Simulation summary

According to RPA@PBEsol//r2SCAN+rVV10, HCl on amorphous SiO2 with 4.1 Si-CH3 groups/nm² (associative (non-dissociative) adsorption at 0.69 nm⁻²) (remark: not checked against measurements; one small patch, and a learned potential made the glass) has an adsorption energy (negative if bound) of -0.27 eV.
At the r2SCAN+rVV10 level, CH3F adsorbed on a free monolayer of MoS2 (coverage 0.72 per nm², intact) (remark: not checked against measurements) shows an adsorption energy (negative if bound) of -0.19 eV.